crystal & space group & system & expt. & theory & remark & result \\
\hline
RhSnTe & P21/c & - & - & PBEsol & - & bulk modulus K 108 GPa \\
Fr5HF4 & I4/m & (001) surface, 9.2 Å film & - & r2SCAN+D4 & - & CBM depth below vacuum 0.39 eV \\
ScPd$_{6}$Sb & P4/mmm & point defect $\mathrm{Ga_{Sb}}$, substituted fraction x = 1/4 & - & PET-OMAD-S (machine-learned potential) & - & substitutional energy -0.32 eV \\
InAlPSb & P3m1 & - & - & r2SCAN & - & length of lattice vector a 4.262 Å; lattice parameter c 6.993 Å; density 4.446 g/cm^3; average nearest-neighbor distance 2.496 Å; closest atom–atom distance 2.373 Å \\
Sc$_{2}$ZrNi$_{4}$Si$_{4}$ & Immm & - & - & mBEEF & - & average DOS within approximately ±0.4 eV of the Fermi level 0.493 states/eV per atom \\
CsLaTe2 & R-3m & (11-20) surface, 11.7 Å film & - & SevenNet-0 (machine-learned potential) & - & surface formation energy 0.39 J/m^2 \\
Mo$_{3}$WCr$_{2}$Pd$_{2}$N$_{2}$ & Fmmm & - & - & OFR2 & doubtful: it includes the strain energy of another functional's geometry & enthalpy of mixing ΔH$_{mix}$ from the P4/mmm end members Mo$_{2}$CrPdN and W$_{2}$CrPdN -2.469 meV per atom \\
TiNb$_{3}$C$_{2}$As$_{2}$ (11-20) surface & P3m1 & 6.5 Å thick film & - & PBEsol & - & average DOS within approximately ±0.2 eV of the Fermi level 0.543 states/eV per atom \\
GeBi4Te7 & P-3m1 & Mo substituting for Ge, 1 in 4 & undoped GeBi4Te7 (P-3m1): band gap = 0.21 eV (electrical resistivity) & rVV10 & doubtful: the moment doesn't fit the electron count, so bands are partly filled on this k-mesh & calculated max. energy gap near E$_{F}$ 0.387 eV; calculated gap between the highest occupied and lowest unoccupied levels 0.000 eV \\
V$_{4}$Ru$_{3}$Co & P4/mmm & point defect $\mathrm{Fe_{Ru}}$ (8-fold site), substituted fraction x = 1/12 & - & PET-OMat-S (machine-learned potential) & - & substitutional energy 0.14 eV \\
MoTe$_{2}$ & - & isolated sheet & - & MS0 & - & valence band maximum below the vacuum level 4.98 eV \\
LiHfZrN$_{3}$ & C2/m & - & - & PBEsol & doubtful: it relaxed to a cell whose proportions differ from the given one's by over 8% & atomic volume 11.5 Å^3/atom \\
NiIn$_{2}$ (100) surface & Fddd & 7.9 Å thick film & - & r2SCAN+rVV10 & - & work function φ 4.12 eV \\
IrGe (110) surface & Pnma & 4.5 Å thick film & - & HSE06 & - & average DOS within approximately ±0.2 eV of the Fermi level 0.568 states/eV per atom \\
NpSeO$_{5}$ & - & isolated sheet & - & HSEsol & doubtful & calculated max. energy gap near E$_{F}$ 3.345 eV \\
Ti$_{3}$MoCo$_{2}$ (101) surface & P4/mmm & 11.4 Å thick film & - & EAM (force field) & - & surface formation energy 1.93 J/m^2 \\
PbMn$_{2}$Br$_{6}$ & C2/m & - & - & optB86b-vdW+U & - & average electron effective mass 0.78 m_e \\
Mg$_{2}$AuGaSe$_{4}$ (100) surface & I-42m & 8.9 Å thick film & - & LDA & - & valence band maximum below the vacuum level 5.91 eV \\
CoAgCu & C2/m & - & - & MACE-MPA-0 (machine-learned potential) & - & G$_{VRH}$ 36.89 GPa; E$_{Hill}$ 100.3 GPa; ν$_{VRH}$ 0.359; aggregate compressional wave velocity V$_{P}$ 4.262 km s⁻¹; speed of sound (shear waves, polycrystal) 1.998 km s⁻¹; Debye temperature from elastic constants 279.2 K \\
BaAg$_{2}$GeSeTe$_{3}$ & P1 & - & - & HSE06 & doubtful & calculated max. energy gap near E$_{F}$ 0.434 eV \\
NbWS$_{2}$Se$_{2}$ & P3m1 & neutral point defect $\mathrm{V_{Nb}}$ (next to 6 Se), 48-atom simulation cell & - & HSE06 & - & average DOS within approximately ±0.4 eV of the Fermi level 0.221 states/eV per atom \\
ZrIrCoZn (110) surface & F-43m & 4.3 Å thick film & - & HSE06 & - & calculated VBM–CBM gap 0.00 eV \\
K3Cl2I & P-3m1 & - & - & PBEsol & - & directionally averaged hole effective mass (harmonic mean) 1.208 m_e; G$_{VRH}$ 8.55 GPa; E$_{Hill}$ 21.75 GPa; C$_{11}$ 26.60 GPa; C$_{12}$ 9.00 GPa \\
InGa$_{5}$P$_{6}$ & Pmm2 & neutral point defect $\mathrm{V_{P}}$ (site 2 of 4), 24-atom host supercell, chemical potentials taken from the elemental phases & - & WC & doubtful: it includes the strain energy of another functional's geometry & defect formation enthalpy ΔH$_{f}$ 3.08 eV \\